| compound | method | distance to the nearest Ag atom (at its lowest site) [Å] | height above the clean surface's outermost atom (at its lowest site) [Å] | Bader charge (at its lowest site) [e] | magnitude of its Hirshfeld spin moment (at its lowest site) [μB] | energy in the hcp hollow less that in the fcc hollow [eV] |
|---|---|---|---|---|---|---|
| isolated Ni adatom on Ag(111) under 3% biaxial compressive strain | r²SCAN+rVV10 | 2.54 | 1.92 | 0.14 | 1.10 | 0.006 |